First-principles data

HfTi<sub>2</sub>SiO<sub>8</sub> [Pmmn], with the lattice vectors of HfSn<sub>2</sub>SiO<sub>8</sub> by GAM → theoretical E<sub>g</sub>^dir 1.408 eV
Cu<sub>2</sub>CdO<sub>4</sub> [I4<sub>1</sub>/a], biaxially strained by -1.5% in the (001) plane by WC → theoretical E<sub>g</sub>^dir 0.332 eV
Pb<sub>5</sub>HgS<sub>3</sub>Te<sub>3</sub> [P3m1] by r2SCANh → theoretical E<sub>g</sub>^dir 1.287 eV, median optical transition energy 2.891 eV
Rb2In2As2O [C2/m] by TASK → theoretical E<sub>g</sub>^dir 2.091 eV
C<sub>12</sub>H<sub>16</sub>CdN<sub>2</sub>O<sub>8</sub> [C2/m], at 6 GPa by HSE06+D3(BJ) → theoretical E<sub>g</sub>^dir 4.456 eV, hole effective mass (harmonic mean over directions) 2.275 m_e
ScInAl2N4 [P3m1], -2% uniaxial strain along [0001] by GW (G0W0@PBEsol) → theoretical E<sub>g</sub>^dir 2.933 eV
C<sub>7</sub>H<sub>8</sub>N<sub>4</sub>Te [P2<sub>1</sub>], at 3 GPa by rVV10 → theoretical E<sub>g</sub>^dir 1.083 eV
hafnium silicate (HfSiO<sub>4</sub>) [F-43m], uniaxial strain ∥ [110]: -2.4% by SCAN+rVV10 → theoretical E<sub>g</sub>^dir 5.151 eV